Computed values

crystal & system & functional & remark & result \\
\hline
O vacancy with 2 N in place of 2 O beside it near the interface of SiO2 on the polar faces of GaN & 0.7 Å inside the a-SiO₂ layer, measured from interface 1 with the Ga-face (0001) of GaN & DFT-HSE06 & one site in one model; a metastable level; involves a charge at which two N have bonded as N2 or its anion; the defect moves or rebonds away from this site; includes a wider rearrangement of the stack; its depth differs with its charge; this method missed its lab check & thermodynamic charge transition level ε(+3/+2) referenced to the GaN valence band maximum 1.49 eV \\
O vacancy with added H and F near the interface of Al2O3 on GaN(0001) & 0.8 Å inside the a-Al₂O₃ layer, measured from interface 1 with the Ga-face (0001) of GaN & HISS & one site in one model; the same calculation in HSE06 missed its lab check & thermodynamic charge transition level ε(+2/0) referenced to the GaN valence band maximum 2.82 eV \\
O vacancy plus N close to the interface between Al₂SiO₅ and the (0001) face of GaN & 0.8 Å inside the a-Al₂SiO₅ layer, measured from interface 1 with the Ga-face (0001) of GaN & TASK & one site in one model; a metastable level in HSE06; the glass itself may hold the carrier; the same calculation in HSE06 missed its lab check & thermodynamic charge transition level ε(+1/0) referenced to the GaN valence band maximum 0.12 eV \\
an N vacancy near the interface of Si3N4 on GaN(1-100) & 4.1 Å into the amorphous Si3N4 from interface 2, at a site bonded to 3 Si & DFT-HSE06 & one site in one model; one charge is only metastable; this method missed its lab check & thermodynamic charge transition level ε(+1/0) referenced to the GaN valence band maximum 3.88 eV; depth of the (+1/0) level below the GaN conduction band minimum -0.67 eV; +1/0 trap level above the valence band edge of amorphous Si₃N₄ 2.94 eV; E_CBM(a-Si₃N₄) − ε(+1/0) 1.51 eV; thermodynamic charge transition level ε(+1/-1) referenced to the GaN valence band maximum 3.81 eV; depth of the (+1/-1) level below the GaN conduction band minimum -0.60 eV \\
near-interface H_i at the GaN(0001)/pseudomorphic Al₀.₅Ga₀.₅N interface & 0.1 Å into the Al0.5Ga0.5N from interface 2, the N face, (000-1), of GaN against Al0.5Ga0.5N, bonded to 1 Ga + 1 N at charge +1, bonded to 2 Al + 1 Ga at charge -1 & TASK & one site in one model; a metastable level in HSE06; the same calculation in HSE06 missed its lab check & thermodynamic charge transition level ε(0/-1) referenced to the GaN valence band maximum 1.21 eV \\